| Formula | Symmetry | System | Functional | Remark | Result |
|---|---|---|---|---|---|
| short-circuited VN(111)/wz-Zn<sub>0.67</sub>Mg<sub>0.33</sub>O(0001)/VN(111) heterostructure with each electrode terminated by its V plane | - | thickness: 8 cation planes, alloy ordering: zigzag chains of the minority cation, electrodes: B1 VN strained to the film, domain state: single | LDA on r2SCAN+rVV10 geometries | not checked against measurements; an electrode reconstructed; an interface reacted; carriers spilled into the film in r2SCAN+rVV10, so barriers and fields reflect a pinned band edge, not the interface | E<sub>⊥</sub> in the film (normal to the film plane, negative if opposing P) 7.3 MV/cm |
| HfO<sub>4</sub>Si | I4<sub>1</sub>/amd | lanthanum-on-hafnium substitution complexed with the oxygen vacancy, lowest-energy configuration for each charge state | DD-r2SCAN | not checked against measurements | V<sub>rel</sub> (q = +1, E<sub>F</sub> = VBM) 13.6 Å3; relaxation volume ΔV<sub>rel</sub> of the +1 charge state, Fermi energy at the conduction band edge 17.5 Å3; sensitivity of the defect formation energy to biaxial tensile strain in the (001) plane, charge state +1, electron chemical potential at the VBM -208 meV/%; lowest slope of formation energy vs. tensile strain among defect orientations, uniaxial stress along [100], charge +1, Fermi level at the valence band maximum -108 meV/%; formation energy change per unit tensile strain under [100] uniaxial stress, highest value over orientations, q = +1, E<sub>F</sub> at the valence band maximum -90 meV/% |